Calculated properties

HfZrTi2S4Se4 (C2/m) | HSE06+D3(BJ) (remark: doubtful: the gap is so narrow that the bands may be inverted) | CBM effective mass 0.40 m_e
Ga₃Al₄N₇ (R3m), P replacing N (site 7 of 7), 3.57% P-doped | GW (G₀W₀@r2SCAN) | theoretical widest gap in the density of states around E_F 2.734 eV | theoretical gap between the highest occupied and lowest unoccupied levels 2.734 eV
InGa₄PAs₄ (R3m) | PET-OMat-S+D3(BJ) (machine-learned potential) | V/N 23 Å³ per atom
Mg₂ZnSn₅O₈ (Pmm2), In replacing Mg (site 2 of 2), sublattice concentration 1/4 | r2SCAN+rVV10 | lattice parameter a 5.393 angstrom | cell parameter along the b axis 5.394 angstrom | unit-cell edge length c 9.166 angstrom | average distance from the dopant site to its 4 nearest neighbors 2.302 angstrom | ΔV/V (per-atom volumes) 1.411 %
Ba5BiAs2 (I4/mcm), neutral Ba vacancy (4-fold site), 32-atom cell, from the pure elements | SCAN+rVV10 (remark: doubtful: it includes the strain energy of another functional's geometry) | formation energy E_f 1.0 eV
In₄Ga₃AlN₈ (Cmm2), Si replacing In (site 3 of 3), sublattice concentration 1/8 | r2SCAN+D3(BJ) (remark: doubtful: it includes the strain energy of another functional's geometry) | substitution energy -1.5 eV
Co4PdNi3 (C2/m) | DFT (PBEsol) | V/N 11 Å³ per atom
Zr₂TiTe₆ (C2/m), two-dimensional crystal, 2 layers thick | HSE06+D3(BJ) | work function φ 4.9 eV
chalcopyrite cadmium germanium phosphide, vanadium replacing Ge, sublattice concentration 1/8 | PET-OMat-S (machine-learned potential) | substitution energy 0.2 eV
Ca₂Ni₂Zn (100) (Immm), t_film = 8.2 Å | hybrid DFT (HSE06) | work function φ 3.0 eV
Li5ZnCu (C2) | DFT (PBEsol) | D(E) averaged from about 0.4 eV below to about 0.4 eV above E_F 0.374 states/eV per atom
CoCu₂Al₄ (100) (C2/m), t_film = 12.5 Å | r2SCAN+rVV10 | surface energy γ 1.3 J m-2